Simulation summary

| compound | space group | case | theory | remark | result |
|---|---|---|---|---|---|
| SiH3N(CH3)2* → SiH2N(CH3)2* + H* on NiSi(111) (Ni/Si-terminated) with 0.6 nm⁻² of preadsorbed 1,4-diisopropyl-1,4-diazabutadiene | - | 1.54 nm² cell, iPr-dad: 1,4-diisopropyl-1,4-diazabutadiene | rev-vdW-DF2 | this method missed its lab check on clean surfaces' barriers; the clean surface's value is doubtful; the clean surface's cell may differ in width; it binds differently on the clean surface | ΔΔE_TS (covered − clean, each vs. gas phase) -0.08 eV |
| Ge (Fd-3m) with Cd on 1.56% of the Ge sites (6.8×10²⁰ cm⁻³) | - | periodic array of neutral dopants, at the undoped r2SCAN lattice, no spin-orbit coupling, conduction band edge taken at L | HSE06 on r2SCAN geometries | not checked against measurements | dopant-induced shift of the lowest CBM sublevel 0.042 eV; spectral weight of the lowest CBM-derived level 73 %; shift of the second-lowest split CBM level upon doping 0.278 eV; CB-edge spectral weight in the 2nd-lowest split level 13 % |
| amorphous form of In2O3 | - | O atom (bonded to 3 In at 2.09 to 2.15 Å), quenched structure 7, no defects | HSE06 on r2SCAN geometries | such values missed their lab check; a learned potential made the glass | C_Q (e²qQ/h) of ¹⁷O 3.72 MHz |
| reaction Rh(EtCp)(cod)* → Rh(cyclo[CH2CH2CHCHCH2CHCHCH])(EtCp)* + H* on Rh(211) | - | cod: 1,5-cyclooctadiene | optB88-vdW//rev-vdW-DF2 | the same calculation in rev-vdW-DF2 missed its lab check | E_TS relative to the gas-phase reactant -2.62 eV |
| HfSiO4 | I41/amd | Al on Si's site next to B on Si's site, charge -1, spin 1/2, about Cs symmetry, nucleus: O with 1 Al at 1.73 Å and 2 Hf at 2.04 to 2.15 Å, 2.77 Å from the atom with the most spin, mean of 2 alike | PBEsol on HSE06 geometries | - | Fermi contact hyperfine coupling a_iso of ¹⁷O -2.02 MHz; anisotropic ¹⁷O hyperfine coupling constant b (A∥ = a + 2b) -6.33 MHz; atomic spin population (Voronoi partitioning) 0.039 electrons |
| elementary step SiH(CH3)3(ad) → Si(CH3)3(ad) + H(ad) on acac-modified Ir(111) (ligand density 3.1 nm⁻²) | - | 1.61 nm² cell, acac: acetylacetonate | r2SCAN+rVV10//rev-vdW-DF2 | the same calculation in rev-vdW-DF2 missed its lab check on clean surfaces' barriers; the layer has a lower arrangement that the search missed; the barrier may be too high, as the path starts above the reactants' lowest state; the layer rearranges into a higher form than its reference, and a lower one may exist; the search may have missed a lower arrangement of the layer; the clean surface's value is doubtful; the clean surface's cell may differ in width | ΔΔE_TS (covered − clean, each vs. gas phase) 0.78 eV |
| the aqueous cleavage of the Sn-O bond of Sn(OH)3-OIn(OH)2(H2O) (a cluster model of an oxide of In, Ga, Zn or Sn, such as IGZO or ITO) by HF | - | 3 further explicit waters, etchant at 1 mol/L, a path on which the metal first binds the new group | ωB97M-V/SMD//B3LYP-D4 | this method missed its lab check; the change with temperature is unreliable; the metal has fewer neighbors than in many solids, so may react far more easily than its film; the metal may hold too few waters; ωB97M-V's barriers on metals are below measured ones; forms with a further bridge, which can be much lower, were left out | ΔG‡ at 80 °C (maximum rise in G from the reactants or any prior minimum) 54.3 kJ mol⁻¹; log10 of the Eyring rate constant per bond (s⁻¹) at 80 °C and 1 M etchant 4.8 |
| β-Si3N4(0001) with 6.0 Cl and 6.0 NH per nm² and adsorbed CH4 | - | molecular adsorption, coverage 0.67 nm⁻² | r2SCAN+rVV10 | - | surface distortion energy 0.00 eV; E_def(adsorbate) 0.00 eV; ΔE_int of the deformed adsorbate and slab -0.11 eV; dispersion component of the adsorption energy from the nonlocal correlation functional -0.08 eV; adsorption ΔZPE 0.02 eV; ω_max of the adsorbate (harmonic) 3147 cm⁻¹ |